## unmodified ZrO2(-111) in the monoclinic phase, ordered monolayer of the carboxylic acid C13H10O2 (R-COOH → RCOO* + H*, R = biphenyl-4-yl, H* on a surface anion)
r2SCAN+rVV10 on rev-vdW-DF2 geometries results
remark: not checked against measurements; a small difference, which magnifies errors
differential reaction energy per molecule from 2.25 to 4.51 molecules/nm² (negative = favorable): -2.4 eV

## gaseous Mo(OOSi(OSiH3)3)(OH)F4
ωB97X-D3(BJ) results
total dipole moment: 2.33 D

## P21/c Hf0.5Zr0.5O2 with 12.5% of the cations replaced by Ti, -2% biaxial strain relative to the polar phase's (111) plane, lowest-energy orientation for this phase, one Hf14Zr14Ti4O64 SQS cell
HSE06 on r2SCAN+rVV10 geometries results
remark: not checked against measurements; the monoclinic phase is strongly distorted
highest occupied state relative to that of the polar Pca2_1 film (anion alignment): -0.17 eV
CBM relative to the polar Pca21 film's CBM, anion-aligned: 0.00 eV

## cubic titanium nitride (space group No. 225), adsorbed C* on the (100) facet, (501) vicinal slab (unreconstructed, steps ∥ [010], terrace width 10.5 Å), mid-terrace C, one C per 8.4 Å step length, bonds: 1×N (terrace), 1×Ti (terrace)
DFT (PBEsol) results
remark: not checked against measurements; the surface rearranges with the guest at the step, so a lower structure may exist
relative energy ΔE with respect to the most favorable terrace site: 0.02 eV

## gaseous ScCl3(NMe3), name: trichloro(trimethylamine)scandium
binary-encounter-Bethe (BEB) theory on Hartree-Fock orbitals with an ωB97M-V threshold results
remark: not checked against measurements
σ_max (total electron-impact ionization): 21.8 Å²
electron kinetic energy at the ionisation cross-section peak (E_peak): 75 eV

## tetragonal iridium oxide (space group No. 136), Rh substitutional on Ir (Rh_Ir)
optB86b-vdW on r2SCAN geometries results
remark: not checked against measurements
Rh impurity formation energy, referenced to bulk Rh and bulk Ir: -0.20 eV

## bilayer of PtSSe (S-Pt-Se from the bottom) in AbC AbC stacking, atomic planes listed from the bottom, A/B/C for anions and a/b/c for cations
optB86b-vdW results
remark: not checked against measurements
valence band edge E_v relative to the vacuum above the top surface: -4.885 eV
CB edge position vs. top vacuum level: -4.395 eV

## cubic Y2O3 (space group Ia-3), Si on Y's site, charge +2, spin 1/2, on the Y site with 6 O at a mean 2.28 Å, about C1 symmetry, nucleus: O with 3 Y at 2.23 to 2.34 Å, with the most spin
hybrid DFT (HSE06) results
p-orbital spin population in the atom's PAW sphere: 0.663 electrons

## the reaction Si2H6* → 2 SiH3* on Co/Si-terminated CoSi(100) precovered with 4.3 PF3 per nm², 1.17 nm² cell
RPBE//rev-vdW-DF2 results
remark: the barrier may be too high, as the path starts above the reactants' lowest state; a lower path, on which other bonds change too, may exist
forward activation barrier from the adsorbed reactant: 2.53 eV
reverse barrier referenced to the products adsorbed separately: 2.74 eV
E_TS relative to the gas-phase reactant: 2.56 eV
change in apparent activation energy relative to the clean surface, both measured from the gas phase: 3.28 eV

## alpha-Al2O3 (space group R-3c), Cl on O's site next to Y on Al's site, charge 0, spin 1/2, about C1 symmetry, nucleus: O with 3 Al at 1.83 to 1.97 Å and 1 Y at 2.35 Å, 2.35 Å from the atom with the most spin
hybrid DFT (HSE06) results
remark: this charge is never the stable one
p-orbital spin population in the atom's PAW sphere: 0.006 electrons

## cubic gallium phosphide, vacancy-Te pair (Vac_P–Te_P), charge 0, atom: Te with 4 Ga at 2.63 to 2.99 Å, part of the defect
PBEsol ΔSCF on r2SCAN geometries results
remark: such values missed their lab check, which had only other elements; one k-point can split like atoms by about 0.3 eV
Te 3d binding energy minus that of tellurium substituting for phosphorus in charge state +1: -0.47 eV

## reaction Si2Cl6* → 2 SiCl3* on Si-terminated PtSi(011) (axes b < a < c) precovered with 17.7 Pt per nm², slab area 1.58 × 10⁻¹⁴ cm² per cell
harmonic transition-state theory on optB88-vdW//rev-vdW-DF2 results
remark: the same calculation in rev-vdW-DF2 missed its lab check on clean surfaces' barriers; a lower path, on which other bonds change too, may exist; only an estimate, as no saddle converged; may be too fast, as any rise to the separated fragments isn't counted
lg(k_fwd/s⁻¹) at 200 °C: 7.3
lg(k_fwd/s⁻¹) at 300 °C: 8.3
lg(k_fwd/s⁻¹) at 400 °C: 9.0
log10 of the reactive sticking probability at 300 °C: -1.0